DFT results

an O vacancy in amorphous In2O3 (in cells of 150 atoms) was studied in r²SCAN (remark: a learned potential made the glass; not checked against measurements), where its site-to-site spread (SD) of the lowest single-jump vacancy barrier, q = +2 equals 0.30 eV.